Computed values

rev-vdW-DF2 gives CH3C(CH)CH2 adsorbed on N/Ti-terminated TiN(100) a net Bader charge on the adsorbate of -0.91 e, a work function change on adsorption (one adsorbate per 1.07 nm²) of 0.57 eV and a highest harmonic wavenumber of the adsorbate of 3013 cm-1.
r2SCAN+rVV10 predicts that HfCp2Me2 adsorbed on amorphous SiO2 with 2.1 OSiMe3 and 2.1 OH per nm² (coverage 0.69 × 10¹⁴ cm⁻², molecular state) (remark: one small patch, and a learned potential made the glass; the surface is metastable, as it has a lower form) has a net Bader charge on the adsorbate of 0.00 e and a vacuum level shift on adsorption of 0.43 eV.
rev-vdW-DF2 gives C2H2 adsorbed on Rh(111) precovered with 11.9 O per nm² (1.01 nm² cell) (remark: the layer rearranges into a higher form than its reference, and a lower one may exist) a net Bader charge on the adsorbate of -0.08 e, a work function change on adsorption of -0.68 eV and a highest harmonic wavenumber of the adsorbate of 3067 cm-1.
rev-vdW-DF2 gives AlHCl adsorbed on Al-terminated RuAl(100) a net Bader charge on the adsorbate of -1.06 e, a work function change on adsorption (one adsorbate per 1.07 nm²) of 0.61 eV and a highest harmonic wavenumber of the adsorbate of 1307 cm-1.
rev-vdW-DF2 predicts that SiH2* on TiSi2(131) (C54 phase, Si/Ti termination, cell with a < b < c) has a net Bader charge on the adsorbate of -0.36 e, a work function change on adsorption (one adsorbate per 1.11 nm²) of 0.10 eV and a highest harmonic wavenumber of the adsorbate of 2080 cm-1.
r2SCAN+rVV10 predicts that benzene adsorbed on amorphous HfO2 with 6.7 OH per nm² (coverage 0.84 × 10¹⁴ cm⁻², molecular state) (remark: one small patch, and a learned potential made the glass) has a net Bader charge on the adsorbate of 0.02 e and a vacuum level shift on adsorption of -0.03 eV.
r2SCAN+rVV10 predicts that pyrrole adsorbed on amorphous Al2O3 with 7.2 OH per nm² (coverage 0.90 per nm², intact) (remark: one small patch, and a learned potential made the glass; the surface is metastable, as it has a lower form; a bond of the surface opens) has a net Bader charge on the adsorbate of 0.01 e and a vacuum level shift on adsorption of 0.08 eV.
r2SCAN+rVV10 predicts that BuSH adsorbed on diamond(100)-(2×1), with one H on each dimer atom (coverage 0.99 × 10¹⁴ cm⁻², molecular state) has a net Bader charge on the adsorbate of -0.01 e and a vacuum level shift on adsorption of 0.18 eV.
rev-vdW-DF2 gives Al(N(CH3)2)F adsorbed on Al-terminated Al3Ta(110) a net Bader charge on the adsorbate of -0.34 e, a work function change on adsorption (one adsorbate per 1.4 nm²) of -0.13 eV and a highest harmonic wavenumber of the adsorbate of 2976 cm-1.
rev-vdW-DF2 gives adsorbed CH2C(CH2)NC(CH2)N on the Ni-terminated (100) surface of δ-Ni2Si (axis convention b < a < c) a net Bader charge on the adsorbate of -1.53 e, a work function change on adsorption (one adsorbate per 1.05 nm²) of -0.12 eV and a highest harmonic wavenumber of the adsorbate of 3066 cm-1.
r2SCAN+rVV10 predicts that SiMeCl3 adsorbed on bare cubic TaN(100), distorted (coverage 0.65 × 10¹⁴ cm⁻², molecular state) (remark: the thin slab distorts; the surface is metastable, as it has a lower form; at best metastable, as a reacted form is lower in r2SCAN+rVV10) has a net Bader charge on the adsorbate of 0.03 e and a work function change on adsorption of -0.13 eV.
rev-vdW-DF2 predicts that RhH(PF3)* on Al/Rh-terminated RhAl(110) has a net Bader charge on the adsorbate of -1.06 e, a work function change on adsorption (one adsorbate per 1.01 nm²) of 0.19 eV and a highest harmonic wavenumber of the adsorbate of 1432 cm-1.
rev-vdW-DF2 gives atomic H adsorbed on Ru(0001) precovered with 1.3 cymene per nm² (1.59 nm² cell, cymene: p-cymene) a net Bader charge on the adsorbate of -0.28 e, a work function change on adsorption of 0.00 eV and a highest harmonic wavenumber of the adsorbate of 1080 cm-1.
rev-vdW-DF2 predicts that Cu(111) with adsorbed CH3C(CH2)NH has a net Bader charge on the adsorbate of -0.32 e, a work function change on adsorption (one adsorbate per 0.9 nm²) of -0.94 eV and a highest harmonic wavenumber of the adsorbate of 3372 cm-1.
r2SCAN+rVV10 predicts that atomic Br adsorbed on bare Mo(110) (coverage 0.89 per nm²) has a net Bader charge on the adsorbate of -0.56 e, a work function change on adsorption of -0.12 eV and a magnitude of the adsorbate's Hirshfeld spin moment of 0.00 μB.
r2SCAN+rVV10 predicts that Pt(MeCp)Me3 adsorbed on hydroxylated anatase TiO2(001), with 4.7 terminal OH per nm² (coverage 0.78 × 10¹⁴ cm⁻², molecular state) (remark: the real surface's reconstruction is left out) has a net Bader charge on the adsorbate of 0.06 e and a vacuum level shift on adsorption of -0.52 eV.
rev-vdW-DF2 gives BN adsorbed on Si-terminated NiSi2(111) a net Bader charge on the adsorbate of -1.40 e, a work function change on adsorption (one adsorbate per 1.15 nm²) of 0.13 eV and a highest harmonic wavenumber of the adsorbate of 1536 cm-1.
rev-vdW-DF2 predicts that OH adsorbed on the (010) surface of ScSi with mixed Sc/Si termination (lattice parameters c < a < b) has a net Bader charge on the adsorbate of -0.75 e, a work function change on adsorption (one adsorbate per 1.16 nm²) of 0.11 eV and a highest harmonic wavenumber of the adsorbate of 3614 cm-1.
r2SCAN+rVV10 predicts that AlCl3 on the fully Si–H terminated 4H-SiC(0001) surface (coverage 1.02 × 10¹⁴ cm⁻², molecular state) has a net Bader charge on the adsorbate of -0.01 e and a vacuum level shift on adsorption of 0.77 eV.
r2SCAN+rVV10 gives adsorbed NH3 on unpassivated Ge(100) with a p(2×2) buckled-dimer reconstruction (coverage 0.78 × 10¹⁴ cm⁻², molecular state) a net Bader charge on the adsorbate of 0.15 e and a vacuum level shift on adsorption of -0.72 eV.
rev-vdW-DF2 predicts that cyclo[C(CH3)(SiCl2)CHCHCHCH]* on Si-terminated PtSi(011) (lattice axes b < a < c) has a net Bader charge on the adsorbate of -0.87 e, a work function change on adsorption (one adsorbate per 1.58 nm²) of -0.24 eV and a highest harmonic wavenumber of the adsorbate of 3097 cm-1.
rev-vdW-DF2 gives Co(Me-amd) adsorbed on Al/Co-terminated CoAl(110) (Me-amd: N,N'-dimethylacetamidinate) a net Bader charge on the adsorbate of -0.80 e, a work function change on adsorption (one adsorbate per 0.91 nm²) of -1.51 eV and a highest harmonic wavenumber of the adsorbate of 3054 cm-1.
rev-vdW-DF2 gives CH2C(O)CHCO adsorbed on Ni(111) a net Bader charge on the adsorbate of -1.14 e, a work function change on adsorption (one adsorbate per 0.85 nm²) of -0.33 eV and a highest harmonic wavenumber of the adsorbate of 3025 cm-1.
rev-vdW-DF2 predicts that SiBrN(CH3)2 adsorbed on Si-terminated TiSi(210) (axes b < c < a) has a net Bader charge on the adsorbate of -0.56 e, a work function change on adsorption (one adsorbate per 0.97 nm²) of -0.53 eV and a highest harmonic wavenumber of the adsorbate of 3014 cm-1.